Computed values

Crystal	Space group	System	Theory	Remark	Result
ordered Hf0.5Zr0.5O2	No. 7	N(O)-Sr(Hf) pair, polar orthorhombic phase, Hf and Zr in alternate (001) planes, charge 0, spin 1/2, on the O site with 2 Hf and 1 Zr at a mean 2.11 Å, about C1 symmetry, nucleus: Hf with 7 O at 1.99 to 2.64 Å and 1 N at 2.17 Å, 2.17 Å from the atom with the most spin	HSE	-	atomic spin population (Voronoi partitioning) -0.003 electrons; d-orbital spin population in the atom's PAW sphere -0.005 electrons
zinc-blende SiGe	F-43m	Ta on Si's site, an ordered alloy, charge 0, spin 1/2, about D2d symmetry, nucleus: Ta with 4 Ge at 2.53 Å, part of the defect and with the most spin	r2SCAN on HSE06 geometries	-	atomic spin population (Voronoi partitioning) 0.757 electrons
3C-SiC	F-43m	Ni on Si's site, 3C polytype, charge +1, spin 1/2, about C3v symmetry, nucleus: C with 3 Si at 1.88 Å and 1 Ni at 1.93 Å, 1.93 Å from the atom with the most spin	r2SCAN on HSE06 geometries	-	atomic spin population (Voronoi partitioning) 0.261 electrons
Si	-	Zn(Si)-Li(i) pair, charge 0, spin 1/2, about C1 symmetry, nucleus: Si with 4 Si at 2.36 to 2.37 Å, 5.91 Å from the atom with the most spin	DD-PBE0 on HSE06 geometries	probably depends on the cell's size	atomic spin population (Voronoi partitioning) 0.030 electrons
baddeleyite-type HfO2	-	La(Hf)-Ta(Hf) pair, charge -1, spin 1/2, about C1 symmetry, nucleus: La with 7 O at 2.25 to 2.45 Å, part of the defect, 3.35 Å from the atom with the most spin	r2SCAN on HSE06 geometries	-	atomic spin population (Voronoi partitioning) 0.003 electrons
monoclinic ZrO2	-	F(O)-Nb(Zr) pair, charge +1, spin 1/2, on the O site with 3 Zr at a mean 2.09 Å, about C1 symmetry, nucleus: Zr with 7 O at 2.05 to 2.26 Å, 3.4 Å from the atom with the most spin	r2SCAN on HSE06 geometries	-	atomic spin population (Voronoi partitioning) 0.004 electrons
corundum (Al2O3)	-	La(Al)-La(Al) pair, charge +1, spin 1/2, about C1 symmetry, nucleus: La with 10 O at 2.15 to 3.01 Å, part of the defect, 4.11 Å from the atom with the most spin	r2SCAN on HSE06 geometries	-	atomic spin population (Voronoi partitioning) 0.034 electrons
GaN (gallium nitride)	-	Fe(Ga)-Si(Ga) pair, charge +1, spin 5/2, about C1 symmetry, nucleus: Si with 4 N at 1.77 to 1.79 Å, part of the defect, 3.18 Å from the atom with the most spin	DD-PBE0 on HSE06 geometries	-	atomic spin population (Voronoi partitioning) 0.011 electrons
hexagonal La2O3	P-3m1	N on O's site next to N on O's site, charge -1, spin 1/2, on the O site with 6 La at a mean 2.73 Å and the O site with 4 La at a mean 2.39 Å, about Cs symmetry, nucleus: La with 6 O at 2.37 to 2.76 Å and 1 N at 2.75 Å, 2.75 Å from the atom with the most spin	r2SCAN on HSE06 geometries	this charge is never the stable one	atomic spin population (Voronoi partitioning) -0.003 electrons
HfSiO4	No. 141	Al(Si)-F(O) pair, charge +1, spin 1/2, about C1 symmetry, nucleus: F with 1 Al at 1.73 Å and 2 Hf at 2.19 to 2.48 Å, part of the defect, 2.78 Å from the atom with the most spin	r2SCAN on HSE06 geometries	-	atomic spin population (Voronoi partitioning) 0.002 electrons